First-principles data

amorphous SiO2 with 4.1 OH per nm², reaction O-H* + AlMe3 → O-AlMe2* + CH4 (AlMe3 = trimethylaluminium) at a full inhibitor layer of acetic acid (bound by AcOH + OH* → C2H3O2* + H2O; 3.4 per nm²), 1.45 nm² cell, gas at 10 Pa
functional: transition-state theory on rev-vdW-DF2//r2SCAN+rVV10
remark: not checked against measurements; one patch of a glass that a learned potential made; the slab has a lower form; with estimated vibrations
Arrhenius activation energy referenced to the adsorbed state at 250 °C: 1.02 eV
base-10 logarithm of the unimolecular rate constant from the adsorbed state in s⁻¹ at 250 °C: 3.3
log10 of the backward rate constant (s⁻¹) at 250 °C: -11.9
kB T² d ln k_des/dT for the gaseous product at 250 °C: 0.05 eV
lg(k_des/s⁻¹) for gaseous product desorption, T = 250 °C: 12.4
log10 of the reactive sticking probability at 250 °C: -5.7